DFT results

Mg3Al2O6 (space group R3m); DFT-r2SCAN; average volume per atom 10.4 Å³/atom
rhombohedral Al1 In1 La2 O6 (space group R-3, No. 148); DFT-r2SCAN (remark: without LO-TO splitting); highest phonon wavenumber at q = 0 (without LO–TO splitting) 705 cm^-1
hexagonal Au1 Ba1 Sn1 (space group P-6m2, No. 187); DFT (LDA); average volume per atom 28.3 Å³/atom
monoclinic Cl2 Hg1 O2 Pb1 Sn1 (space group Cm, No. 8); DFT-PBEsol; formation enthalpy -1.02 eV per atom